Calculated properties

Formula & Space group & System & Functional & Electron work function [eV] \\
\hline
Heusler ScAu$_2$Al & - & (110) slab & r²SCAN+rVV10 & 4.05 \\
Ba$_2$PdAu & No. 11 & (001) slab & r²SCAN & 1.94 \\
BaTh4Ir5 & Cmcm & (010) surface & PBE & 1.66 \\
Ni$_2$P & No. 225 & (331) slab, spin-restricted & PBE & 4.62 \\
RaBaPt$_2$Si$_2$ & No. 4 & (100) slab & r²SCAN & 2.75 \\
LaRhGe & No. 59 & (001) slab & r²SCAN+rVV10 & 2.58 \\
Y$_2$Sn & No. 194 & (10$\bar{1}$2) slab & r²SCAN & 3.34 \\
BaIr$_2$Si$_2$ & No. 139 & (001) slab & PBE & 1.42 \\
beta-MoB & Cmcm & (150) surface & r²SCAN+rVV10 & 4.72 \\
Pb$_2$Bi$_2$Te$_5$ & No. 164 & (0001) slab & r²SCAN & 5.64 \\
KZr2Se4 & P2/m & (001) surface & PBE & 1.35 \\
DyFeSi & No. 129 & (001) slab & r²SCAN & 2.53 \\